First-principles data

[HSE06 on r2SCAN geometries] underdense amorphous InGaZnO4 of density 5.24 g/cm³, In atom (bonded to 5 O; 3.45 Å from the defect) at an O vacancy holding two H (charge +2; as one H on metal and a hydroxyl; the missing O was bonded to 2 In and 1 Ga; nearest metals Ga at 1.8 Å, In at 2.3 Å, In at 2.4 Å, Ga at 3.2 Å and In at 3.4 Å) (remark: such values missed their lab check, which had only other elements; a learned potential made the glass): ¹¹⁵In quadrupolar coupling constant C_Q = 194 MHz